{"compound": "Fr2KYBr6", "space_group": "Fm-3m", "method": "DFT-PBEsol", "calculated VBM–CBM gap [eV]": 4.1}
{"compound": "Heusler MgPd2In", "system": "keeping the TiPd2In lattice", "method": "DFT-PBEsol", "DOS within ~0.2 eV of EF [states/eV per atom]": 0.374, "⟨vF⟩ [10⁵ m/s]": 9.576}
{"compound": "B2NAs", "space_group": "P-4m2", "system": "+1.6% uniaxial strain along [001], other dimensions held", "method": "optPBE-vdW", "remark": "doubtful: the gap is so narrow that the bands may be crossed or inverted", "calculated direct band gap [eV]": 0.143}
{"compound": "orthorhombic AgCu2PS4", "space_group": "Pmn2_1", "system": "+2.4% [010] uniaxial strain", "method": "DFT-r2SCAN", "calculated direct band gap [eV]": 1.600}
{"compound": "orthorhombic Sr2Y2AgAuSe2Te4", "space_group": "Amm2", "method": "DFT-HSE06", "remark": "doubtful: it includes the strain energy of another functional's geometry", "formation energy from the elements [eV/atom]": -1.5}
{"compound": "tetragonal CsLi2Cl3", "space_group": "P-4m2", "method": "DFT-PBEsol", "highest zone-center phonon frequency of the computed cell [cm^-1]": 394.9}
{"compound": "monoclinic BaHBrCl", "space_group": "Pm", "system": "pressure: 2 GPa", "method": "TM", "V/N [Å³/atom]": 25}
{"compound": "tetragonal AlB2As3", "space_group": "I-4m2", "method": "DFT-r2SCAN", "remark": "without LO-TO splitting", "highest phonon wavenumber at q = 0 (without LO–TO splitting) [cm^-1]": 658}